At the DFT (PBEsol) level, YZr2N3 [P-3m1] shows a phonon-limited resistivity at 300 K of 15.5 μΩ cm.

According to DFT (r2SCAN), HfWGe2Si2 [P4mm, no. 99] (in the NbWGe2Si2 lattice) has a phonon-limited resistivity at 300 K of 19.2 μΩ cm.

At the DFT (PBEsol) level, Sc3S2 [R-3m, no. 166] shows a phonon-limited resistivity at 300 K of 89.8 μΩ cm.

According to DFT (r2SCAN), Y2NiCuC [P4/mmm, no. 123] has a phonon-limited resistivity at 300 K of 23.3 μΩ cm.

According to DFT (PBEsol), RuPd [R-3m] has a phonon-limited resistivity at 300 K of 13.8 μΩ cm.

At the DFT (PBEsol) level, SrCu2In2 [I4/mmm, no. 139] (in the SrIr2In2 lattice) shows a phonon-limited resistivity at 300 K of 12.0 μΩ cm.

According to DFT (PBEsol), RhPdCu6 [P4/mmm] has a phonon-limited resistivity at 300 K of 7.3 μΩ cm.

According to DFT (PBEsol), CaCdAl4 [F-43m] (remark: doubtful: two programs disagree under PBEsol) has a phonon-limited resistivity at 300 K of 22.2 μΩ cm.

At the DFT (PBEsol) level, Ti6Ga2As [P-62m, no. 189] shows a phonon-limited resistivity at 300 K of 49.7 μΩ cm.

At the DFT (r2SCAN) level, SrZn3Al4 [P4/mmm] shows a phonon-limited resistivity at 300 K of 10.0 μΩ cm.

At the DFT (r2SCAN) level, ZrW3B4 [Pmm2, no. 25] shows a phonon-limited resistivity at 300 K of 23.3 μΩ cm.

At the DFT (PBEsol) level, WNb [P42/mmc, no. 131] shows a phonon-limited resistivity at 300 K of 53.6 μΩ cm.

At the DFT (PBEsol) level, CoAuSn4 [P4/mmm, no. 123] shows a phonon-limited resistivity at 300 K of 17.3 μΩ cm.

At the DFT (PBEsol) level, Y3PTe2 [P-3m1, no. 164] shows a phonon-limited resistivity at 300 K of 33.7 μΩ cm.

At the DFT (PBEsol) level, ZnSc2Hf [P4/mmm, no. 123] (in the MgSc2Hf lattice) shows a phonon-limited resistivity at 300 K of 76.6 μΩ cm.

At the DFT (PBEsol) level, YRu [Pm-3m, no. 221] shows a phonon-limited resistivity at 300 K of 6.5 μΩ cm.

At the DFT (PBEsol) level, TaCu2 [I4/mmm, no. 139] (remark: doubtful) shows a phonon-limited resistivity at 300 K of 16.9 μΩ cm.

At the DFT (r2SCAN) level, ScAuGaAl4 [P4/mmm, no. 123] shows a phonon-limited resistivity at 300 K of 24.0 μΩ cm.

According to DFT (PBEsol), Mo2Zn [P-3m1] has a phonon-limited resistivity at 300 K of 11.9 μΩ cm.

According to DFT (PBEsol), ScZr3 [Pmm2] (on the lattice of YZr3) has a phonon-limited resistivity at 300 K of 63.4 μΩ cm.

At the DFT (r2SCAN) level, VW [Fd-3m, no. 227] shows a phonon-limited resistivity at 300 K of 8.9 μΩ cm.

At the DFT (r2SCAN) level, Ti2AlN [R3m] shows a phonon-limited resistivity at 300 K of 18.2 μΩ cm. In the lab, Ti2AlN (P63/mmc) shows a resistivity of 25 μΩ cm (ceramic).

At the DFT (PBEsol) level, Sr2AgZn [P4/mmm, no. 123] shows a phonon-limited resistivity at 300 K of 23.5 μΩ cm.

According to DFT (PBEsol), body-centered cubic vanadium (uniaxial strain ∥ [111]: +1.5%, transverse dimensions constant) has a phonon-limited resistivity at 300 K of 25.9 μΩ cm. When unstrained V (bcc, Im-3m) is measured, the resistivity is 19.6 μΩ cm (293 K).